DFT results

Q: What does r2SCAN+rVV10//rev-vdW-DF2 give for the reaction 4 TiCpCl3(g) + 30 H2(g) → Ti(s) + 3 TiCl4(g) + 20 CH4(g) (remark: this method missed its lab check, putting depositions too far uphill)?
A: The E$_{elec}$(products) − E$_{elec}$(reactants) is -21.41 eV, the reaction Gibbs energy at 200 °C with all gaseous species at partial pressures of 1 bar is -11.76 eV, the reaction Gibbs energy at 300 °C with all gaseous species at partial pressures of 1 bar is -10.68 eV and the reaction Gibbs energy at 400 °C with all gaseous species at partial pressures of 1 bar is -9.49 eV.

Task: estimate the HSE06 result for the magnesium–nitrogen complex (MgHf–NO) in polar orthorhombic HfO$_{2}$ (Pca2$_{1}$) (net charge +2, electron spin 1/2, host O site with 3 bonds to Hf averaging 2.10 Å, symmetry close to C1) (remark: the electron may be partly the host's own).
Answer: combined contribution of all hafnium atoms to the net spin magnetisation 0.02 electrons, combined contribution of all magnesium atoms to the net spin magnetisation 0.00 electrons, combined contribution of all nitrogen atoms to the net spin magnetisation 0.60 electrons and combined contribution of all oxygen atoms to the net spin magnetisation 0.38 electrons